Simulation summary

SnO2 (P42/mnm) with Mo on 4.17% of the Sn sites (1.1×10²¹ cm⁻³), periodic array of neutral dopants, at the undoped r2SCAN lattice, no spin-orbit coupling
functional: TASK on r2SCAN geometries
remark: not checked against measurements
calculated mean energy of the lowest majority-spin Mo d level in the gap (above the valence band edge): 1.62 eV
calculated bottom of the lowest majority-spin Mo d level in the gap (above the valence band edge): 1.62 eV
calculated top of the lowest majority-spin Mo d level in the gap (above the valence band edge): 1.63 eV
filling of the lowest majority-spin Mo d level in the gap: 100 %
share on Mo of the lowest majority-spin Mo d level in the gap: 77 %

Mo-doped SnO2 (P42/mnm, 2.08% of Sn sites substituted, 5.7×10²⁰ cm⁻³), periodic neutral impurities, r2SCAN lattice of the undoped host, spin-orbit coupling neglected
functional: TASK on r2SCAN geometries
remark: not checked against measurements
calculated mean energy of the lowest majority-spin Mo d level in the gap (above the valence band edge): 1.63 eV
calculated bottom of the lowest majority-spin Mo d level in the gap (above the valence band edge): 1.62 eV
calculated top of the lowest majority-spin Mo d level in the gap (above the valence band edge): 1.63 eV
filling of the lowest majority-spin Mo d level in the gap: 100 %
share on Mo of the lowest majority-spin Mo d level in the gap: 77 %